| Formula | Symmetry | Theory | Remark | Magnetic moment [μ_B/atom] |
|---|---|---|---|---|
| Sr15Ni5O24 | Pmmm | r2SCAN | the magnetic order is undecided | 0.06 |
| MgAl2SiO6 | P212121 | r2SCAN | - | 0.00 |
| FeF3 (iron trifluoride) | C2/m | r²SCAN+U | - | 0.00 |
| VCaC | Cmme | r2SCAN | - | 0.00 |
| CrGa2ScSe6 | Pmn21 | r²SCAN+rVV10 | - | 0.00 |
| MoS2 (molybdenum(IV) sulfide) | P-62c | r²SCAN+D4 | - | 0.00 |
| ZnHg2O3 | Pc | r²SCAN+rVV10 | - | 0.00 |
| Ru2Fe2Li2O9 | Pbcn | r2SCAN | - | 0.00 |
| Co2MnMo | Fm-3m | r2SCAN | - | 1.69 |
| RuCoSr6Si | P63/mmc | r2SCAN | - | 0.00 |
| Sn2TaO6 | Cmmm | r²SCAN+rVV10 | - | 0.00 |
| SrFe2Si2 | I4/mmm | PBEsol | - | 0.00 |
| Al3OF7 | R3 | r2SCAN | - | 0.00 |
| NbCuBa2O6 | Fm-3m | HSE06 | - | 0.00 |
| Ca3Y2Sb4 | C2221 | r2SCAN | - | 0.00 |
| Ba2AsO4F | C2/m | r²SCAN+rVV10 | - | 0.00 |
| Sr3LaMo3O12 | P-1 | HSE06 | - | 0.00 |
| Mo2Hf2N | P3 | r2SCAN | - | 0.00 |
| WOI2 | Pmmn | HSE06+D3 | - | 0.00 |
| VAlAg4O6 | Pmn21 | r2SCAN | - | 0.00 |
| RuAl2O6 | Pnma | r2SCAN | the magnetic order is undecided | 0.22 |
| Hf2Ca3O7 | Cmc21 | r2SCAN | - | 0.00 |
| half-Heusler NiZrSi | - | r2SCAN | - | 0.00 |
| InNi3IO8 | P-1 | r²SCAN+U | - | 0.00 |